{"formula": "glassy In2O3", "case": "In atom (bonded to 6 O at 2.05 to 2.25 Å), undefected host, quenched structure no. 7", "xc": "r2SCAN meta-GGA", "remark": "such values missed their lab check, which had only other elements; a learned potential made the glass", "quadrupole coupling constant C_Q of ¹¹⁵In [MHz]": 146, "asymmetry parameter η of the electric field gradient tensor": 0.81}
{"formula": "amorphous oxide of In and Zn in the atomic ratio 2:1", "case": "In atom (bonded to 6 O; to 5 O without the defect; 3.83 Å from the defect) at interstitial H (charge -1; as H on metal; nearest metals In at 1.8 Å, In at 1.9 Å, Zn at 2.6 Å, In at 3.2 Å and Zn at 3.5 Å)", "xc": "r2SCAN meta-GGA", "remark": "such values missed their lab check, which had only other elements; a learned potential made the glass; usually not the lowest form at this charge", "quadrupole coupling constant C_Q of ¹¹⁵In [MHz]": -122, "asymmetry parameter η of the electric field gradient tensor": 0.61}
{"formula": "a-In–Ga–Zn–O with cation ratio In:Ga:Zn = 3:2:1", "case": "In atom (bonded to 5 O and 1 H; to 6 O without the defect; 2.23 Å from the defect) at an O vacancy holding two H (charge +2; as one H on metal and a hydroxyl; the missing O was bonded to 3 In and 1 Ga; nearest metals In at 2.1 Å, In at 2.2 Å, Ga at 2.4 Å, In at 2.4 Å and Ga at 3.7 Å)", "xc": "LAK on r2SCAN geometries", "remark": "such values missed their lab check, which had only other elements; a learned potential made the glass", "quadrupole coupling constant C_Q of ¹¹⁵In [MHz]": 193}
{"formula": "a-In–Ga–Zn–O with cation ratio In:Ga:Zn = 1:1:2", "case": "In atom (bonded to 5 O at 2.06 to 2.30 Å), undefected host, quenched structure no. 7", "xc": "r2SCAN meta-GGA", "remark": "such values missed their lab check, which had only other elements; a learned potential made the glass", "quadrupole coupling constant C_Q of ¹¹⁵In [MHz]": 323, "asymmetry parameter η of the electric field gradient tensor": 0.51}
{"formula": "amorphous oxide of In and Zn in the atomic ratio 5:1", "case": "In atom (bonded to 6 O; to 5 O without the defect; 2.77 Å from the defect) at interstitial H (charge -1; as a hydroxyl; nearest metals Zn at 2.6 Å, In at 2.6 Å, In at 2.7 Å, In at 2.8 Å and In at 2.8 Å)", "xc": "HSE06 on r2SCAN geometries", "remark": "such values missed their lab check, which had only other elements; a learned potential made the glass; it may ionize in a larger cell; metals trap two of the electrons, and in HSE06 such forms are almost never as stable as charge +1; includes a lasting rearrangement of the glass", "quadrupole coupling constant C_Q of ¹¹⁵In [MHz]": 217}
{"formula": "a-In–Ga–Zn–O with cation ratio In:Ga:Zn = 4:1:1", "case": "In atom (bonded to 5 O at 2.08 to 2.37 Å), undefected host, quenched structure no. 6", "xc": "r2SCAN meta-GGA", "remark": "such values missed their lab check, which had only other elements; a learned potential made the glass", "quadrupole coupling constant C_Q of ¹¹⁵In [MHz]": -276, "asymmetry parameter η of the electric field gradient tensor": 0.48}
{"formula": "amorphous In-Ga oxide (In:Ga = 1:2)", "case": "In atom (bonded to 5 O; to 6 O without the defect; 2.54 Å from the defect) at interstitial H (charge -1; as a hydroxyl; nearest metals Ga at 2.3 Å, In at 2.5 Å, In at 2.5 Å, In at 2.8 Å and Ga at 3.1 Å)", "xc": "LAK on r2SCAN geometries", "remark": "such values missed their lab check, which had only other elements; a learned potential made the glass; metals trap two of the electrons, and in HSE06 such forms are almost never as stable as charge +1; includes a lasting rearrangement of the glass", "quadrupole coupling constant C_Q of ¹¹⁵In [MHz]": 217}
{"formula": "amorphous oxide of In and Ga in the atomic ratio 3:1", "case": "In atom (bonded to 5 O; 3.54 Å from the defect) at interstitial H (charge -1; as H on metal; nearest metals In at 1.7 Å, In at 2.0 Å, In at 3.0 Å, In at 3.3 Å and In at 3.4 Å)", "xc": "LAK on r2SCAN geometries", "remark": "such values missed their lab check, which had only other elements; a learned potential made the glass; usually not the lowest form at this charge", "quadrupole coupling constant C_Q of ¹¹⁵In [MHz]": -89}
{"formula": "a-InGaZnO4 cooled at a rate of 3 × 10¹² K/s", "case": "In atom (bonded to 6 O; 3.93 Å from the defect) at an O vacancy (charge +2; the missing O was bonded to 2 Ga and 2 Zn; nearest metals Ga at 2.1 Å, Zn at 2.2 Å, Zn at 2.3 Å, Ga at 2.4 Å and In at 3.4 Å)", "xc": "LAK on r2SCAN geometries", "remark": "such values missed their lab check, which had only other elements; a learned potential made the glass", "quadrupole coupling constant C_Q of ¹¹⁵In [MHz]": -146}
{"formula": "amorphous In-Ga oxide (In:Ga = 1:5)", "case": "In atom (bonded to 5 O; 3.42 Å from the defect) at interstitial H (charge -1; as a hydroxyl; nearest metals Ga at 2.2 Å, In at 2.6 Å, Ga at 2.8 Å, Ga at 2.8 Å and Ga at 3.1 Å)", "xc": "LAK on r2SCAN geometries", "remark": "such values missed their lab check, which had only other elements; a learned potential made the glass; metals trap two of the electrons, and in HSE06 such forms are almost never as stable as charge +1; includes a lasting rearrangement of the glass", "quadrupole coupling constant C_Q of ¹¹⁵In [MHz]": -296}
{"formula": "amorphous In-Ga-Zn oxide (In:Ga:Zn = 2:1:3)", "case": "In atom (bonded to 5 O; 3.66 Å from the defect) at interstitial H (charge +1; as a hydroxyl; nearest metals Zn at 2.4 Å, In at 2.7 Å, In at 2.7 Å, Zn at 2.9 Å and Zn at 3.0 Å)", "xc": "LAK on r2SCAN geometries", "remark": "such values missed their lab check, which had only other elements; a learned potential made the glass; the sign means little, as η is near 1", "quadrupole coupling constant C_Q of ¹¹⁵In [MHz]": 118}
{"formula": "amorphous oxide of In and Zn in the atomic ratio 1:5", "case": "In atom (bonded to 5 O; to 6 O without the defect; 2.39 Å from the defect) at an O vacancy holding one H (charge +1; as H on metal; the missing O was bonded to 2 In and 2 Zn; nearest metals Zn at 2.0 Å, In at 2.2 Å, Zn at 2.3 Å, In at 2.4 Å and In at 2.8 Å)", "xc": "r2SCAN meta-GGA", "remark": "such values missed their lab check, which had only other elements; a learned potential made the glass", "quadrupole coupling constant C_Q of ¹¹⁵In [MHz]": 159, "asymmetry parameter η of the electric field gradient tensor": 0.76}